First-principles data

Ga₃AlPSb₃ (space group P3m1, no. 156) by HSE06 → calculated band-gap energy 0.46 eV